DFT results

When P21/c-phase ZrO2 with 12.5% of cation sites Gd, 6.25% of cation sites Ge and 3.12% of O sites vacant to compensate charge (stress-free, one quasi-random Zr26Gd4Ge2O62 cell) is calculated with r2SCAN+rVV10, the beta angle of the monoclinic unit cell is 98.0 ° and the crystal volume per cation-sublattice site is 35.69 Å³.